Calculated properties

Compound  Case  Functional  Remark  Electron affinity χ [eV]
SSeW  neutral Se monovacancy (VSe) in a sheet, 36-atom cell  r²SCAN  doubtful  4.62